Simulation summary

LaCu2Zn (P6_3/mmc) / r²SCAN / Drude plasma frequency 4.88 eV / Fermi velocity vF (rms) 5.26 ×10⁵ m/s / λ × ρ0 12.0 ×10⁻¹⁶ Ω m² / ωp,min 3.14 eV / maximum plasma energy ħω_p 5.55 eV / product of resistivity and electron mean free path along the most favourable axis 9.51 ×10⁻¹⁶ Ω m²
Hf3Rh4As4 (Pm) / r²SCAN / DOS(EF) (with SOC) 0.67 per eV per atom
ScZrPd6 (P4/mmm) / r²SCAN / L* value 83 / a* (CIELAB colour) -2 / colour coordinate b* -4 / colour coordinate C* (CIELAB) 4
Hf2MoZn (P4/mmm) / r²SCAN / average Bader volume of Hf 15.5 Å³ / average Bader volume of Mo 22.4 Å³ / average Bader volume of Zn 18.3 Å³